Calculated properties

BaCaNb2O6 (space group Amm2) | DFT (LDA) (remark: doubtful) | DOS within ~0.4 eV of EF: 0.250 states/eV per atom
molybdenum | WC | DOS within ~0.4 eV of EF: 0.652 states/eV per atom